Calculated properties

r2SCAN ΔSCF gives an O atom (bonded to 2 Si at 1.62 to 1.65 Å with an angle of 127°; 2.8 Å from the defect's centre; 4.3 Å into the amorphous SiO2 from the electrode's outer plane) at N on O's site (1.9 Å into the amorphous SiO2 from the electrode's outer plane) in a stack of TiN(001)/amorphous SiO<sub>2</sub>/TiN(001) with an excess of 1.7 O atoms nm⁻² (remark: atoms' shifts narrowly missed their lab check; one small model of the interface; the shift's zero is unsure by a few tenths of an eV) a core-level O 1s binding-energy shift (relative to the mean line 3 to 5.5 Å from the metal in the amorphous SiO2 without the defect) of -0.25 eV. r2SCAN predicts that vacancy-assisted Li migration in Ti<sub>3</sub>SiC<sub>2</sub> [No. 194] (substitutional on the Si site, paired with V_Si) (remark: this method missed its lab check; diffusion in real samples may be far faster) has an activation energy of diffusion with equilibrium vacancies (against bulk Si) of 3.00 eV. transition-state theory on PBEsol gives an isolated W atom adsorbed on Rh(111) covered by two pseudomorphic Cu overlayers (remark: not checked against measurements; a lower site may have been missed; the adatom is metastable, as it's lower once it enters or rearranges the surface; it's partly embedded in the top layer; functionals disagree on its spin; the added element's arrangement is assumed; the prefactor is assumed, and may be tenfold off) a rate per path of hopping in the easiest direction (25 °C) of 220000 s⁻¹, a rate per path of hopping in the easiest direction (100 °C) of 8.6e+06 s⁻¹, a rate per path of hopping in the easiest direction (250 °C) of 6.2e+08 s⁻¹ and a rate per path of hopping in the easiest direction (400 °C) of 7e+09 s⁻¹. rev-vdW-DF2 predicts that gaseous Os3(CO)9Se2 (from the P-1 structure with 2 formula units per primitive unit cell) has a dipole moment of 0.82 D, a lowest harmonic wavenumber of 16 cm-1, a mean Os-C bond length of 1.911 Å, a mean Os-Se bond length of 2.556 Å and a mean bridged Os-Os distance of 2.862 Å. RPBE ΔSCF on r2SCAN+rVV10 geometries gives a C atom (bonded to 2 F and C, and to W of the surface; one of 2 alike) of intact adsorbed hexafluorobutadiene on adsorbate-free W (110) facet (adsorption density 0.88 nm⁻²) (remark: not checked against measurements; at best metastable, as a reacted form is lower) a core-level C 1s binding-energy shift (relative to C bonded to 2 F and C in gaseous C4F6, after adding the adsorbate-free surface's work function) of -3.70 eV. HSE06 ΔSCF on r2SCAN geometries gives a complex of Al substituting for Hf and an interstitial Cu atom in monoclinic HfO<sub>2</sub> [No. 14] (charge 0, atom: Cu with 5 O at 1.99 to 2.21 Å, 1 Al at 2.42 Å and 2 Hf at 2.80 to 2.82 Å, part of the defect) (remark: such values missed their lab check, which had only other elements) a core-level Cu 2p binding-energy shift (relative to Cu on Hf's site at charge -3) of 2.19 eV. r2SCAN+rVV10//rev-vdW-DF2 predicts that Ta(HF)(NH)* → Ta(NH)* + HF* on the N-terminated ε-TaN(10-11) surface (remark: the same calculation in rev-vdW-DF2 missed its lab check; freeing the products takes more than this barrier; a reactant or product has no intact minimum; further bonds break past the saddle) has an activation barrier from the adsorbed reactant of 0.18 eV. r2SCAN on HSE06 geometries gives Co substituting for B in zinc-blende BN (charge +1, spin 1/2, about Cs symmetry, nucleus: N with 3 B at 1.52 to 1.56 Å and 1 Co at 1.74 Å, 1.74 Å from the atom with the most spin) (remark: in a test radical the isotropic part was over 25% off the all-electron value) an isotropic ¹⁴N hyperfine coupling a of 11.9 MHz and an axial ¹⁴N hyperfine coupling b (A∥ = a + 2b) of 8.68 MHz. r2SCAN+rVV10 gives an O atom (in C3NiO3; bonded to C; one of 3 alike) of the adsorbed product of the step Ni(CO)4 → Ni(CO)3* + CO on (0001) face of beta-Si<sub>3</sub>N<sub>4</sub> bearing 6.0 NH<sub>2</sub> and 6.0 NH species per square nanometre (adsorption density 0.67 nm⁻²) (remark: the product may have lower forms) a bond length O-C of 1.15 Å and a height above the adsorbate-free surface's top heavy atom of 3.0 Å. LAK with a full core hole on r2SCAN geometries predicts that an O atom (neighbours Ga at 1.85 Å (which has 4 O), Ga at 1.90 Å (3 O), In at 2.16 Å (5 O); 2.93 Å from the defect) at an O vacancy (charge 0; the missing O was bonded to 1 In, 1 Ga and 1 Zn; nearest metals Ga at 1.6 Å, Zn at 1.6 Å, In at 1.9 Å, Ga at 3.5 Å and Ga at 3.6 Å) in a-InGaZnO<sub>4</sub> obtained at a quenching rate of 3 K ps⁻¹ (1 eV broadening applied, energy calibrant: measured ZnO peak) (remark: such values missed their lab check; a learned potential made the glass) has an onset of the O K-edge absorption (where the cross-section reaches 0.25 Mb) of 531.99 eV, a centroid of the O K-edge absorption (over 528 to 548 eV) of 538.90 eV, a peak energy of the O K-edge absorption (1st of 3 peaks) of 533.6 eV, a peak energy of the O K-edge absorption (2nd of 3 peaks) of 538.9 eV and a peak energy of the O K-edge absorption (3rd of 3 peaks) of 542.9 eV. r2SCAN+rVV10 predicts that the reaction CH3(g) + H* → CH4(g) (abstraction by a radical) at a surface N atom on H-covered InN(000-1) surface (0.75 ML H coverage, 1.30 nm² surface cell) (remark: not checked against measurements) has an adsorption energy before reaction (negative if bound) of -0.22 eV, a reaction energy (from the separated reactants to the separated products) of 0.02 eV, a reaction energy (from the separated reactants to the adsorbed products, before desorption) of -0.17 eV and a desorption energy of the gaseous product of 0.19 eV. r2SCAN predicts that an interstitial Br atom in Ta<sub>2</sub>N [No. 162] (most stable interstitial site, Br with 6 Ta + 3 N neighbours, Ta/N host atoms relaxed away from ideal sites) has a Bader charge of Br of -0.93 e and a Bader volume of Br of 17.1 Å³. rev-vdW-DF2//r2SCAN+rVV10 gives the ligand transfer F* + SiCl4 → Cl* + SiFCl3, which hands Cl to a top Ga atom (originally bonded to 5 F) on GaF<sub>3</sub>(01-12) at its fivefold site (A = 2.01 nm² per surface cell) (remark: not checked against measurements) an energy of the most strongly bound state found (relative to the separated reactants) of -1.46 eV and a reaction energy (from the most strongly bound state found to the separated products) of 0.74 eV. r2SCAN predicts that B on Si's site next to La on Hf's site in HfSiO4 [I41/amd] (charge -1, Cs symmetry, atom: the defect's B, with 4 O as neighbours) has a single-atom (Einstein) wavenumber (stiffest axis, with all other atoms held) of 870 cm-1, a single-atom (Einstein) wavenumber (middle axis, with all other atoms held) of 794 cm-1 and a single-atom (Einstein) wavenumber (softest axis, with all other atoms held) of 671 cm-1. r2SCAN with HSE06 band edges gives an interstitial Cl atom in luzonite-type AlGa<sub>3</sub>As<sub>4</sub> (ordered alloy, elemental reference states for all atomic chemical potentials) (remark: a lower state may be missing; not checked against measurements) a formation energy with Fermi level in mid gap of 1.75 eV and a most stable charge with Fermi level in mid gap of 1 e. HSE06 predicts that a complex of Ca substituting for Zr and a vacancy on the O sublattice in monoclinic ZrO<sub>2</sub> (charge -1, spin 1/2, on the O site with 3 Zr at a mean 2.09 Å, about C1 symmetry, nucleus: O with 4 Zr at 2.16 to 2.27 Å, 2.21 Å from the atom with the most spin) has a principal ¹⁷O hyperfine value (smallest in size) of -4.38 MHz, a principal ¹⁷O hyperfine value (middle in size) of -4.51 MHz, a principal ¹⁷O hyperfine value (largest in size) of -8.50 MHz and a core-polarization part of the isotropic ¹⁷O hyperfine coupling of 0.79 MHz. harmonic transition-state theory on optB88-vdW//rev-vdW-DF2 predicts that the surface step ZrF<sub>4</sub>* + H* → ZrF<sub>3</sub>* + HF* on the Al-terminated (110) surface of D0_23 ZrAl<sub>3</sub> (remark: the same calculation in rev-vdW-DF2 missed its lab check on barriers) has a log10 of the backward rate constant in s⁻¹ (300 °C, per site at unit coverages) of 8.9. r2SCAN predicts that Zr substituting for Al at the (101)[010] symmetric tilt grain boundary in θ-CuAl2 (substituting on the most compressed Al site, one solute atom per 0.92 nm²) (remark: not checked against measurements; a lower structure of the clean boundary exists) has a segregation energy from a substitutional site in bulk CuAl2 (negative if bound) of 0.99 eV. transition-state theory on RPBE-D3(0) on r2SCAN+rVV10 geometries gives a single P atom interacting with a perfect free-standing monolayer of 1H-MoS<sub>2</sub> (remark: not checked against measurements; the atom probably desorbs more easily than it passes; rough, by a factor of ten or more; no tunnelling) a log10 of the rate of crossing the barrier through the sheet in s⁻¹ (from where it lands, 25 °C) of -43.9 and a log10 of the rate of crossing the barrier through the sheet in s⁻¹ (from where it lands, 400 °C) of -13.0. r2SCAN predicts that WC [No. 187] (isostructural with WC, [1-100] shear on (0001), isotropic pressure held at 4 GPa, remaining stresses relaxed, stress and strain in excess of their hydrostatic values) has a lowest phonon frequency (over a small supercell's wavevectors without the translations, negative if imaginary, at 14% shear strain) of 4.00 THz. DLPNO-CCSD(T)/CBS//B3LYP-D4 plus ωB97M-V/SMD solvation gives Si-O bond breaking by H<sub>3</sub>PO<sub>4</sub>(aq) in SiO<sub>2</sub> modeled as a Si(OH)<sub>2</sub>F-OSiH<sub>3</sub> cluster (etchant at 1 mol/L, no additional explicit waters, associative path) (remark: this method missed its lab check) a Gibbs energy of the product complex relative to the separated reactants (25 °C) of 33.8 kJ/mol. DD-RSH-CAM predicts that Bi substituting for Ti in TiZrPb<sub>2</sub>O<sub>6</sub> [No. 160] has a distance from the Bi atom to its nearest neighbour, O (charge +1) of 2.03 Å, a displacement of the Bi atom from the lattice site (charge +1) of 0.11 Å, a distance from the Bi atom to its nearest neighbour, O (charge -1) of 2.22 Å and a displacement of the Bi atom from the lattice site (charge -1) of 0.02 Å. r2SCAN predicts that an H atom (of a hydroxyl; nearest O at 0.981 and 2.13 Å; its O has Zn at 2.06 Å (which has 4 O), In at 2.28 Å (5 O), In at 2.38 Å (5 O)) at interstitial H (charge +1; as a hydroxyl; nearest metals Zn at 2.4 Å, In at 2.7 Å, In at 2.7 Å, Zn at 2.9 Å and Zn at 3.0 Å) in a-In–Ga–Zn–O with cation ratio In:Ga:Zn = 2:1:3 (remark: such values missed their lab check, which had only other elements; a learned potential made the glass) has a quadrupole coupling C_Q of ²H of 0.252 MHz and a field-gradient asymmetry η of 0.04. RPBE on r2SCAN geometries gives one impact of a neutral 5 eV Cl atom on uncovered Cu(111) substrate (θ = 0°, trajectory passing 0.71 Å from one outermost Cu and 1.90 Å from a second outermost Cu, substrate at 0 K, snapshot at the projectile's peak force) (remark: not checked against measurements; one trajectory, not a mean) a potential energy (relative to the slab at rest and the projectile far away) of 2.41 eV. LAK on r2SCAN geometries gives an In atom (bonded to 5 O; to 6 O without the defect; 2.45 Å from the defect) at an O vacancy holding one H (charge -1; as H on metal; the missing O was bonded to 3 In and 1 Ga; nearest metals Ga at 1.7 Å, In at 1.9 Å, In at 2.4 Å, In at 2.5 Å and In at 3.6 Å) in amorphous In-Ga-O with In:Ga = 3:1 (remark: such values missed their lab check, which had only other elements; a learned potential made the glass; it may ionize in a larger cell; metals trap two of the electrons, and in HSE06 such forms are almost never as stable as charge +1) a quadrupole coupling C_Q of ¹¹⁵In of 311 MHz. PBE0-D3(BJ)/SMD//B3LYP-D4 gives H<sub>3</sub>PO<sub>4</sub>-induced rupture of the Si-O linkage in the Si(CH<sub>2</sub>OH)(OH)<sub>2</sub>-OSiH<sub>3</sub> cluster (a model of a low-k film or a silane monolayer) in aqueous solution (microsolvated by 3 extra waters, 1 mol/L etchant, associative route) (remark: this method missed its lab check; in ωB97M-V/SMD it lies below a neighboring minimum, so is no barrier from that side) a Gibbs energy of the first transition state relative to the separated reactants (Si-O forms, 25 °C) of 43.7 kJ/mol. r2SCAN+rVV10 on rescaled r2SCAN geometries gives S trapped at a vacancy of Ti in TiSi2 [Cmcm] (remark: not checked against measurements) a log10 of the vacancies per host atom needed to trap half of the S (100 °C) of -42.8, a log10 of the vacancies per host atom needed to trap half of the S (400 °C) of -23.9 and a log10 of the vacancies per host atom needed to trap half of the S (800 °C) of -15.1. optB86b-vdW on r2SCAN geometries gives Si migration by the interstitial mechanism in Nb2N [P-31m] (remark: not checked against measurements) an energy of the true interstitial above the lowest form, where it takes a host atom's site of 0.60 eV. r2SCAN predicts that a Ga atom (bonded to 4 O and 1 H; to 4 O without the defect; 1.75 Å from the defect) at interstitial H (charge -1; as H on metal; nearest metals Ga at 1.7 Å, Ga at 1.8 Å, Ga at 2.7 Å, Ga at 2.9 Å and Zn at 3.2 Å) in amorphous In-Ga-Zn oxide (In:Ga:Zn = 1:4:1) (remark: such values missed their lab check; a learned potential made the glass; usually not the lowest form at this charge) has a quadrupole coupling C_Q of ⁷¹Ga of 9.6 MHz and a field-gradient asymmetry η of 0.73. RPBE on r2SCAN+rVV10 geometries gives one Cd atom on free-standing monolayer 1T-HfSe2 with one Se vacancy in the upper face (remark: the same calculation in r2SCAN+rVV10 missed its lab check) a binding energy (at its deepest site, against the free atom, positive if bound) of 0.46 eV, an energy relative to the free atom (at the transition state for passing through) of 2.42 eV, an energy relative to an adatom on the pristine sheet (at its deepest site) of -0.62 eV and an energy relative to an adatom on the pristine sheet (at the transition state for passing through) of 2.26 eV. r2SCAN+rVV10//rev-vdW-DF2 predicts that solid W(C11H19N2)2(NtBu)O (C11H19N2 has SMILES CC(C)(C)c1cc(C(C)(C)C)[n-]n1) (hypothetical molecular crystal built by substitution into the Mo analogue's structure, P-1, 2 f.u. per primitive cell) (remark: the same calculation in rev-vdW-DF2 missed its lab check on differences between like compounds) has a static sublimation energy (no vibrations) of 165.5 kJ/mol and a sublimation enthalpy at 298 K (estimated as the static energy minus 2RT) of 160.5 kJ/mol. PBEsol on r2SCAN geometries predicts that vacancy-assisted Al migration in ZrSi<sub>2</sub> [No. 63] (substitutional on the Si site, bound to V_Si, lattice parameters c < a < b) (remark: the same calculation in r2SCAN missed its lab check) has an activation energy of diffusion at a fixed vacancy concentration of 1.24 eV.